* trigonal TiNb3Sn2B2 (P3m1): r²SCAN enthalpy of formation -0.51 eV/atom
* LiUAsO (P4/nmm): r²SCAN enthalpy of formation -1.94 eV/atom
* hexagonal ScSe (P6_3/mmc): r²SCAN enthalpy of formation -1.81 eV/atom
* hexagonal Zr5AuBi3 (P6_3/mcm): r²SCAN enthalpy of formation -0.55 eV/atom